Computed values

| compound | space group | functional | result |
|---|---|---|---|
| CuSnF6 | P-1 | r²SCAN | average Bader volume per Cu atom 8.8 Å³; average Bader volume per Sn atom 9.3 Å³; average Bader volume per F atom 14.5 Å³ |
| Na4CdGe2Se6 | C2, #5 | r²SCAN | average Bader volume per Na atom 10.0 Å³; average Bader volume per Cd atom 18.7 Å³; average Bader volume per Ge atom 16.3 Å³; average Bader volume per Se atom 38.4 Å³ |